DFT results

[ωB97X-D3(BJ)] gaseous BCl3(py)⁺, doublet, cation of: trichloro(pyridine)boron: largest chlorine–boron–nitrogen bond angle = 116 deg